DFT results

B2GP-PLYP-D3(BJ)//ωB97X-D3(BJ) predicts that the gas-phase ion-pair formation e⁻ + Se(SiMe3)Cl → Se(SiMe3)⁺ + Cl⁻ + e⁻ (remark: not checked against measurements) has a thermochemical threshold energy at 0 K of 7.45 eV. r2SCAN+rVV10 predicts that isolated Pt atom on a suspended pristine InSe monolayer (at the site with the largest binding energy) has a distance from the sheet's mid-plane of 0.01 Å, a Bader charge of Pt of -1.16 e, a Hirshfeld moment of Pt of 0.00 μB, a net spin moment of 0 μB and a shortest Pt-In distance of 2.65 Å.